Calculated properties

monoclinic ZnCuNi2 in C2/m
functional: HSE06
density of states within about 0.2 eV of the Fermi level: 0.259 states/eV per atom
spin polarisation near the Fermi level: -10.52 %
largest spin moment on one atom: 0.835 μB